Calculated properties

The (01-12) face of Ca$_2$LaAg$_2$Al$_7$ (space group R-3m) (outermost layer AgAl$_2$, subsurface Ca) was studied in r2SCAN, where its isotropic surface stress f (tensile positive) equals 1.2 N/m. The (100) face of Sr$_5$Cu$_2$O$_8$ (space group I4/mmm) (outermost layer Sr$_2$O$_2$, subsurface Sr$_2$O$_2$, from the bulk band edges) was studied in HSE06, where its electron affinity equals 2.4 eV. Within HSE06, V$_{\mathrm{Zn}}$ in Zn$_3$In$_2$Se$_6$ (space group R3) (remark: further charges may be stable) is found to have a transition level (2+/0) above E$_v$ of 0.02 eV, a transition level (2+/0) below E$_c$ of 1.86 eV, an acceptor level (0/−) above E$_v$ of 1.03 eV, an acceptor level (0/−) below E$_c$ of 0.85 eV, a double acceptor level (−/2−) above E$_v$ of 1.36 eV and a double acceptor level (−/2−) below E$_c$ of 0.53 eV. Ca$_2$Al$_2$Hf$_2$O$_9$ (space group Pbcn) was studied in r²SCAN with HSE06 band edges, where its Fermi-level limit for hole doping measured upward from the top of the valence band equals 1.47 eV and its n-type doping limit below the CBM equals 1.04 eV.